Computed values

## hcp silver, +1% uniaxial deformation along [0001]
DFT-PBE results
remark: without LO-TO splitting
highest zone-center phonon: 153 cm-1

## AsNbSr₂Te₆ (P3̄m1)
MACE-MPA-0 (machine-learned potential) results
remark: without LO-TO splitting
highest zone-center phonon: 151 cm-1